r2SCAN+rVV10 gives monoclinic ordered AlSi0.5Ge0.5Te3 [Cm] a density ρ of 5.169 g/cm3, an average nearest-neighbor distance of 2.557 Å, a cell length a of 6.890 Å, a lattice parameter b of 11.94 Å, a cell length c of 7.537 Å and a β angle of the conventional unit cell of 107.6 deg. PBEsol gives AgIn2Ga3S4Se4 [P2] (remark: doubtful: the gap is so narrow that the bands may be inverted) an electron effective mass of 0.13 m0. WC gives La2Cu [Pnnm] a density of states within about 0.4 eV of the Fermi energy of 1.588 states/eV per atom. HSE06+BSE predicts that rhombohedral CsAgBr2 [R-3m] has an E_b^exc of the direct-exciton ground state of 0.710 eV and a 589 nm refractive index with excitonic contributions included of 2.044. PBEsol gives rhombohedral potassium tantalum oxide [R-3] (remark: without LO-TO splitting) a highest-frequency Γ mode without LO–TO splitting of 776 1/cm. In experiments on KTaO3 (phase not stated), the highest zone-centre phonon is 837 cm⁻¹ (12 K, LO4 mode, infrared). r2SCAN+D3(BJ) gives tetragonal Cu2VS4 [P-42m] a theoretical band gap of 0.00 eV. r2SCAN gives monoclinic tellurium dioxide [C2] ((100)-plane biaxial strain: -3%) a ΔE vs. the undeformed cell of 5.407 meV per atom and an avg. in-plane stress (+ = tension) of -1.797 GPa. r2SCAN predicts that tetragonal titanium cobalt antimonide [P4/nmm] has a min. optical phonon freq. at Γ (imag. as negative) of 86.89 1/cm. OFR2 predicts that tetragonal LuRu2B2 [I4/mmm] has a density of states within about 0.2 eV of the Fermi energy of 0.415 states/eV per atom. SCAN+rVV10 predicts that trigonal TiTa2WN4 [P3m1] has a mean atomic volume of 10.3 Å^3/atom. MACE-MPA-0+D3(BJ) (machine-learned potential) gives trigonal ZrSn2S2Se4 [P3m1] (+2.4% strain along the [0001] axis, no transverse cell relaxation) (remark: without LO-TO splitting) a highest-frequency Γ mode without LO–TO splitting of 309 1/cm. MS0 predicts that cubic La2AgSi [Fm-3m] has a formation enthalpy of -0.39 eV atom⁻¹. mTASK predicts that AgCd2GaS4 [I-42m] has a hole effective mass m_h* harmonically averaged over directions of 0.884 m0. PBEsol on HSE06 bands + spin-orbit coupling predicts that tetragonal ordered Mg0.5Cd0.5Te [P-4m2] has an orientation-averaged electron mobility at room temperature of 550.4 cm²/(V s), a μ_n (⊥ c, T = 300 K) of 558.4 cm²/(V s), an electron mobility μ_e in the c direction at room temperature of 534.5 cm²/(V s), a μ_p at room temperature (isotropic average) of 48.45 cm²/(V s), a hole drift mobility μ_p (⊥ c, T = 300 K) of 49.31 cm²/(V s) and a μ_h,c (300 K) of 46.71 cm²/(V s). r2SCAN+SOC predicts that monoclinic Cu2CdGeS3Se [Cm] (remark: doubtful: it includes the strain energy of another functional's geometry) has a formation enthalpy of -0.50 eV atom⁻¹. MACE-MPA-0 (machine-learned potential) gives monoclinic Hf2TiNbN4 [P2/m] a min. optical phonon freq. at Γ (imag. as negative) of 41.30 1/cm.